compound & symmetry & system & functional & result \\
\hline
Sc2ZrAs2Se & Immm & spin-orbit: if heavy & DFT-r2SCAN & electrical resistivity due to phonon scattering at 300 K in the direction of highest conductivity (r²SCAN plus any spin-orbit coupling correction) 23.28 μΩ·cm; r2SCAN electrical resistivity anisotropy ratio (max/min, including any SOC correction) 1.35; Ziman resistivity ρ_e-ph at T = 77 K (r²SCAN plus SOC correction, if any) 4.24 μΩ·cm; temperature coefficient of the phonon-limited resistivity at 300 K (r2SCAN, with any spin-orbit correction) 0.362 % per K; Drude relaxation time at 300 K (r2SCAN, with any spin-orbit correction) 7.7 fs; unscreened plasma frequency (r2SCAN, spin-orbit corrected where applicable) 4.84 eV \\
TaVIr6 & Fm-3m & - & DFT-r2SCAN & atomic volume 14.3 Å³ per atom \\